Simulation summary

Si dangling bond (backed by three Si) with Al in place of the Si near the interface of SiO2 on Si0.75Ge0.25(001) strained to Si, 0.8 Å into the Si0.75Ge0.25 from interface 2 by HSE (remark: one site in one model; one charge is only metastable; this method missed its lab check) => thermodynamic charge-state transition energy (0/-1) from the valence band top of Si0.75Ge0.25 1.12 eV